DFT results

Sm2CuAs3O (Pnma) | r²SCAN | mean atomic volume 19.6 Å³/atom
Na<sub>4</sub>Se<sub>4</sub>Si (Pnma, no. 62) | r²SCAN | bulk modulus B<sub>0</sub> 21 GPa